Calculated properties

V₂TaNbO₈ [C2/m, no. 12] (+1.5% (100) biaxial strain) was studied in DFT-LDA, where its net magnetic moment μ equals 0.31 Bohr magnetons per atom.
MnCoAl₂ [P4/mmm, no. 123] (+2.4% biaxial (110) strain at constant perpendicular cell length) was studied in optB88-vdW, where its net magnetic moment μ equals 0.37 Bohr magnetons per atom.
Mg₂Mn₂OF₆ [Fd-3m, no. 227] was studied in PBE+U, where its net magnetic moment μ equals 0.00 Bohr magnetons per atom.
Within RPBE, filled skutterudite BaFe₄Sb₁₂ is found to have a net magnetic moment μ of 0.11 Bohr magnetons per atom.
Measurements on Fe0.5Ni0.5 (alloy, Fm-3m) find a saturation moment per atom of 1.56 μB (single crystal, 300 K, disordered, volume magnetization). Within PW91, tetrataenite (FeNi) is found to have a net magnetic moment μ of 1.66 Bohr magnetons per atom.
Within DFT-LDA, Mg₃FeTe₄ [P-4m2, no. 115] (+3.6% (110) biaxial strain) is found to have a net magnetic moment μ of 0.00 Bohr magnetons per atom.
TaVO₄ [Cmmm, no. 65] (ferromagnetic configuration) was studied in revPBE, where its net magnetic moment μ equals 0.33 Bohr magnetons per atom.
Within DFT (PBEsol), rhodochrosite (MnCO3) [R-3c] (+0.5% uniaxial strain along [11-20]) is found to have a net magnetic moment μ of 0.00 Bohr magnetons per atom.